Computed values

r2SCAN+rVV10 run on free-standing HfO2 slab (parent phase: tetragonal P42/nmc, orientation: (112), cation layers: 8), hkl for a 3.6 × 3.6 × 5.2 Å cell, 3 O_ads (peroxo) per 36 Å² cell per side (remark: not checked against measurements; only metastable; rough) finished: triplet energy relative to the singlet = 3.4 eV
r2SCAN+rVV10 run on a-SiO2 (4.1 OH/nm²), bis(ethylbenzene)molybdenum adsorbed on a full inhibitor layer of butylphosphonic acid (bound by BuPO3H2 + OH* → PC4H10O3* + H2O; 3.4 per nm²), less one molecule per cell,, supercell area of 1.45 nm² (remark: not checked against measurements; a better pose may have been missed; one patch of a glass that a learned potential made; the slab has a lower form) finished: non-dissociative adsorption energy (negative if bound) = -0.76 eV
LAK on r2SCAN geometries run on a-InGaZnO (In:Ga:Zn = 1:1:2), O atom (bonded to 1 In, 1 Ga and 2 Zn; 3.99 Å from the defect) at an O vacancy holding one H (charge +1; as H on metal; the missing O was bonded to 1 Ga and 2 Zn; nearest metals Zn at 1.7 Å, Zn at 1.8 Å, Ga at 2.6 Å, Zn at 3.1 Å and Ga at 3.2 Å) (remark: such values missed their lab check; a learned potential made the glass) finished: ¹⁷O quadrupole coupling constant (C_Q) = 2.52 MHz
r2SCAN+rVV10 run on Si32C16O48H32 supercell representing OSG (SiCOH) with one CH2 bridge per three oxygen bridges, reaction Si-O + NH3 → Si-NH2 + H-O of one molecule with one Si-O bond, at one 1.62 Å bond picked for a low product, with the attacked Si bonded to 4 O, and the leaving O to 2 Si at an angle of 131° to the bond, with the molecule beside it, before it reacts (remark: the glass is a bond-switching model) finished: Si–O distance (attacked atom to leaving atom) = 1.62 angstrom, separation between the Si under attack and the incoming molecule's N = 5.53 angstrom, N–H distance (N from the molecule, H the transferred atom) = 1.02 angstrom, leaving O–transferred H separation = 5.96 angstrom
r2SCAN ΔSCF on r2SCAN+rVV10 geometries run on amorphous Si2N2O with 1.7 NH2, 3.4 OH and 3.4 NH per nm², F atom (in C5HF6O2, which has no bond to the surface; bonded to C; one of 6 alike) of reacted hexafluoroacetylacetone (enol) (split into C5HF6O2 (with no bond to the surface) and H (on N)), areal coverage of 0.85 per square nanometer (remark: not checked against measurements; one small patch, and a learned potential made the glass; the surface is metastable, as it has a lower form; other products may be lower) finished: F 1s binding energy minus that of F bonded to C in gaseous hexafluoroacetylacetone at 1.34 Å from its non-hydrogen neighbor = -2.12 eV, initial-state part of the F 1s shift (relative to F bonded to C in gaseous Hhfac, 1.34 Å from its heavy neighbour) = -1.37 eV, final-state (screening) part of the F 1s shift (relative to F bonded to C in gaseous Hhfac, 1.34 Å from its heavy neighbour) = -0.75 eV
GGA-PBEsol run on wurtzite GaN with 2.08% Be on the cation sublattice and 2.08% O on the anion sublattice, cell and ions relaxed to zero stress, one Ga47BeN47O SQS cell, single ferroelectric domain (remark: the same calculation in r2SCAN+rVV10 missed its lab check) finished: piezoelectric modulus d33 = 2.7 pm/V, piezoelectric modulus d31 = -1.3 pm/V, piezoelectric modulus d15 = -2.7 pm/V, d33,f with in-plane substrate clamping, along c = 2.04 pm/V
r²SCAN run on nickel monosilicide (space group Pnma), interstitial hydrogen, ground-state configuration, H adjacent to 3 Ni and 2 Si finished: nearest H–Ni separation = 1.68 angstrom, nearest H–Si separation = 1.89 angstrom, distance from H to the nearest ideal Ni lattice site = 1.67 angstrom
transition-state theory on rev-vdW-DF2//r2SCAN+rVV10 run on amorphous Si3N4 surface with 4.3 NH2 nm⁻² and 4.3 NH nm⁻², reaction [C5H7O2]* + Mo(cht)(CO)3 → [C5H7O2]Mo(cht)(CO)2* + CO (Mo(cht)(CO)3 = tricarbonyl(cycloheptatriene)molybdenum) at a full inhibitor layer of acetylacetone (enol) (bound by Hacac + NH2* → C5H7O2* + NH3; 3.4 per nm²), at a gas pressure of 10 Pa, in a 1.16 nm² simulation cell (remark: not checked against measurements; an unconfirmed saddle; its edge-sharing tetrahedra may be unusually reactive; one patch of a glass that a learned potential made; the slab has a lower form; with estimated vibrations) finished: log10 of the net rate per site in s⁻¹ at 150 °C, for this reaction in the absence of competing ones = -10.9, log10 of the net rate per site in s⁻¹ at 250 °C, for this reaction in the absence of competing ones = -9.0, log10 of the net rate per site in s⁻¹ at 350 °C, for this reaction in the absence of competing ones = -7.7
ωB97M(2)//PBE0-D3(BJ) run on gas-phase reaction Ir(acac)(CO)2 + H2 → IrH(CO)2 + Hacac, acac: acetylacetonato (remark: not checked against measurements; the saddle lies below the separated products; oxidative addition wasn't searched) finished: one-step barrier height in enthalpy at 298 K with respect to the free reactants = 134.4 kJ/mol
RPBE on r2SCAN+rVV10 geometries run on one Ni atom on a free-standing h-BN sheet, one layer thick, with a 21.8° grain boundary built from 5-7 dislocation cores with N-N bonds (remark: the same calculation in r2SCAN+rVV10 missed its lab check) finished: binding energy at the most stable site, relative to the free atom (positive = bound) = 1.86 eV, energy at the top of the pass-through barrier, relative to the atom far from the sheet = 0.08 eV, lowest-energy-site energy with respect to an adatom on the pristine monolayer = -1.43 eV, transition-state energy of through-layer migration, adatom on the pristine layer as reference = 0.51 eV
r2SCAN+rVV10 run on H-terminated Si(110) except at the reaction site, reaction SiH2Cl* → SiH* + HCl(g) (elimination from an adsorbed fragment; the group's Cl leaves with one of its own H atoms) at two bonded surface atoms (Si-SiH2Cl and Si-H), surface supercell of 1.25 nm² (remark: not checked against measurements) finished: activation energy barrier (Ea) = 2.75 eV, ΔE‡_rev (adsorbed products) = 0.02 eV, energetic span of the reaction path, desorption included (largest rise from any state to a later one) = 3.03 eV
r²SCAN run on rhodium (space group Fm-3m), vacancy-mediated Rh self-diffusion jump, migration path of 2.69 Å, initial-to-final site vector (0, 0.5, 0.5) in crystal coordinates (remark: not checked against measurements) finished: migration barrier = 1.83 eV
B2GP-PLYP-D3(BJ)//ωB97X-D3(BJ) run on gaseous SiHMe2, name: hydridodimethylsilicon finished: adiabatic electron affinity (AEA) = 0.83 eV
r²SCAN run on a-InZnO (In:Zn = 1:3), O atom (bonded to 2 In and 1 Zn; to 3 In and 1 Zn without the defect; 3.66 Å from the defect) at interstitial H (charge -1; as a hydroxyl; nearest metals Zn at 2.4 Å, Zn at 2.4 Å, In at 2.5 Å, In at 2.6 Å and Zn at 3.4 Å) (remark: such values missed their lab check; a learned potential made the glass; it may ionize in a larger cell; metals trap two of the electrons, and in HSE06 such forms are almost never as stable as charge +1) finished: ¹⁷O quadrupole coupling constant (C_Q) = 5.37 MHz, EFG asymmetry parameter η = 0.50
HSE run on beta-AlB4Lu, r²SCAN geometry, c < a < b setting finished: Sharvin conductance per unit area through the (001) plane = 0.485 ×10¹⁵ S/m², Sharvin conductance per unit area through the (100) plane = 0.263 ×10¹⁵ S/m², Sharvin conductance per unit area through the (010) plane = 0.218 ×10¹⁵ S/m², Sharvin conductance per unit area through the (110) plane = 0.262 ×10¹⁵ S/m², Sharvin conductance per unit area through the (101) plane = 0.453 ×10¹⁵ S/m², Sharvin conductance per unit area through the (011) plane = 0.462 ×10¹⁵ S/m²
r2SCAN+rVV10 run on nitrogen-doped polar orthorhombic Hf0.5Zr0.5O2 (space group Pca2_1), N on 3.12% of anion sites, compensating V_O on 1.56% of O sites, zero stress, one Hf16Zr16O61N2 special quasirandom structure (SQS) finished: volume/cation = 33.61 Å3, mean polar displacement of the anions from their fluorite sites = 0.274 angstrom
LAK on r2SCAN geometries run on amorphous InGaZnO4, O atom (bonded to 1 In, 1 Ga and 1 Zn; 3.54 Å from the defect) at an O vacancy (charge 0; the missing O was bonded to 2 Ga and 1 Zn; nearest metals Ga at 1.4 Å, Ga at 1.5 Å, Zn at 2.8 Å, In at 2.9 Å and In at 3.4 Å) (remark: such values missed their lab check; a learned potential made the glass; includes a lasting rearrangement of the glass) finished: ¹⁷O quadrupole coupling constant (C_Q) = 5.53 MHz
optB88-vdW//r2SCAN+rVV10 run on bare ruthenium(0001), reaction [C2H3O2]* + Hf(MeCp)2Me(OMe) → Me* + [C2H3O2]Hf(MeCp)2(OMe)* (Hf(MeCp)2Me(OMe) = methoxo(methyl)bis(methylcyclopentadienyl)hafnium) at a full inhibitor layer of acetic acid (bound by AcOH → C2H3O2* + ½ H2; 7.6 per nm²), less one molecule per cell,, supercell area of 1.57 nm² (remark: not checked against measurements) finished: ΔE, separated reactants → adsorbed products = -1.08 eV
LAK ΔSCF on r2SCAN geometries run on orthorhombic Hf0.5Zr0.5O2 between W(001) electrodes with 6.0 more O per nm², W atom (bonded to 1 O at 1.85 Å and 7 W at 2.62 to 3.23 Å; 3.1 Å from the defect's centre; in the electrode's outer plane that the polarization points away from) at F on O's site (1.9 Å into the orthorhombic Hf0.5Zr0.5O2 from the electrode's outer plane that the polarization points away from) in a stack (remark: atoms' shifts narrowly missed their lab check; one small model of the interface; the stack has a lower, rebuilt form) finished: W 4f BE shift vs. the same atom without the defect = -0.25 eV
ωB97M-V//ωB97X-D3(BJ) run on gas-phase dissociative electron attachment e⁻ + Rh(MeCp)(CO) → Rh(CO) + MeCp⁻ (remark: not checked against measurements; a ground state's spin is unsure) finished: 0 K thermochemical limit for the reaction = 1.23 eV
r2SCAN with semicore states run on a-InZnO (In:Zn = 2:1), In atom (bonded to 5 O at 2.06 to 2.28 Å), defect-free, melt-quenched sample 1 (remark: such values missed their lab check, which had only other elements; a learned potential made the glass) finished: C_Q(¹¹⁵In) = -268 MHz
HSE run on bixbyite In2O3 (space group Ia-3), interstitial F next to interstitial H, in its lowest form at each charge (remark: not checked against measurements) finished: lowest principal value of the force dipole tensor at defect charge q = 0 (positive when it dilates the crystal) = 6.1 eV, P2 (q = 0), elastic dipole tensor eigenvalue with P1 ≤ P2 ≤ P3 (positive for expansion) = 11.5 eV, largest eigenvalue of the defect force-dipole tensor at charge 0 (positive when the defect expands the lattice) = 14.6 eV
r2SCAN-D4//ωB97X-D3(BJ) run on the gas-phase reaction WF6 + Si(OOH)(OSiH3)3 → W(OOSi(OSiH3)3)F5 + HF, second reactant: a molecular model of a hydroperoxide; surface modeled: silica (remark: not checked against measurements) finished: molar reaction enthalpy ΔrH at T = 298 K = 24.5 kJ/mol
optB88-vdW//rev-vdW-DF2 run on SiH3 overlayer on Mo(321), A = 1.11 nm² (remark: at best metastable in rev-vdW-DF2) finished: E_form per adsorbate (mean, 3.6 nm⁻², reference states SiH4(g), H2(g)) = -2.12 eV, E_form per adsorbate (mean, 4.5 nm⁻², reference states SiH4(g), H2(g)) = -2.05 eV, E_form per adsorbate (mean, 5.4 nm⁻², reference states SiH4(g), H2(g)) = -1.99 eV, E_form per adsorbate (mean, 6.3 nm⁻², reference states SiH4(g), H2(g)) = -1.89 eV
ωB97M-V/SMD//B3LYP-D4 with 12 explicit outer waters and a learned potential's vibrations run on aqueous conversion of [Cd(H2O2)(OH)2(H2O)3] (octahedral, singlet, ligand bound by 1 OH, protonated at O and coordinated O) to [Cd(HO2)(OH)(H2O)3] (square pyramidal, singlet, ligand bound by 1 O, protonated at O), balanced by liquid water; ligand, in any protonation state: peroxide (remark: not checked against measurements; unsure by about 10 kJ/mol; a species often fell apart among outer waters) finished: standard-state Gibbs free energy change (25 °C) = 14.0 kJ/mol
rev-vdW-DF2 run on *CH3NH2 → *CH3NH + *H over Ni(111) (remark: this method missed its lab check) finished: intrinsic activation energy of the surface step, from the adsorbed reactant = 1.23 eV, transition-state energy relative to the gas-phase reactant = 0.08 eV
PBE0-D3(BJ)//ωB97X-D3(BJ) run on gas-phase dissociative ionization e⁻ + LaHEt2 → LaEt2 + H⁺ + 2 e⁻ (remark: not checked against measurements) finished: 0 K thermochemical limit for the reaction = 16.51 eV
r2SCAN-D4//ωB97X-D3(BJ) run on gaseous Ti(NH2)4, name: tetraamidotitanium (remark: not checked against measurements) finished: vertical ionization potential = 8.33 eV, IP_ad = 7.77 eV, adiabatic electron affinity (AEA) = -0.14 eV, vertical electron detachment energy of the anion = 0.36 eV
HSE06 (partly with r2SCAN force constants) + T-matrix and Boltzmann transport run on 4H-silicon carbide (space group P63mc), hydrogen at the carbon position, 4H polytype, quasi-cubic (k) C site, charge +1, H relaxed off the site, no free-carrier scattering, 1e20 defects/cm³, 300 K, relaxation-time approximation (remark: the same calculation in r2SCAN missed its lab check on dopants that give free carriers; the defect's scattering is probably a little low; from a small supercell, whose images affect the defect strongly; rough, as an atom is too loosely held to be harmonic) finished: frequency up to which the spectral thermal conductivity integrates to 50% of κ_lat = 2.7 THz, phonon mean free path Λ corresponding to a normalized cumulative thermal conductivity of 50% = 230 nm
rev-vdW-DF2//r2SCAN+rVV10 run on a-Al2O3 (7.2 OH/nm²), reaction O-H* + Mo(NtBu)2(NMe2)2 → O-Mo(NtBu)2(NMe2)* + HNMe2 (Mo(NtBu)2(NMe2)2 = bis(tert-butylimido)bis(dimethylamido)molybdenum) at a full inhibitor layer of aniline (bound by aniline + OH* → C6H6N* + H2O; 4.5 per nm²), less one molecule per cell,, supercell area of 1.11 nm² (remark: not checked against measurements; crowded by its periodic images; from a constrained structure, not a true saddle; one patch of a glass that a learned potential made; the slab has a lower form) finished: activation energy from the adsorbed state = 6.30 eV
HSE06 on r2SCAN+rVV10 geometries run on Ti-substituted Pca2₁ ZrO2, 6.25% of cation sites, (111) film, -2% biaxial strain, one Zr30Ti2O64 SQS (remark: not checked against measurements) finished: computed VBM–CBM gap (counting any defect levels) = 4.75 eV
r2SCAN-D4//ωB97X-D3(BJ) run on gaseous MnO3⁻, singlet, anion of: manganese trioxide finished: singlet–triplet splitting ΔEST (triplet minus singlet, no ZPE) = 0.25 eV